| Compound | Symmetry | Case | Method | Remark | Result |
|---|---|---|---|---|---|
| ZnMn$_3$F$_8$ | C222 | neutral vacant F site (site 1 of 3), supercell size: 36 atoms | HLE17 | not the ground state | net spin moment of the cell 45.99 μB; largest spin moment on one atom 4.745 μB |
| NiSrTeO$_6$ | P312 | neutral Ar interstitial defect, relative to the pure elements, supercell of 27 atoms | r2SCAN+rVV10 | - | formation energy 3.77 eV |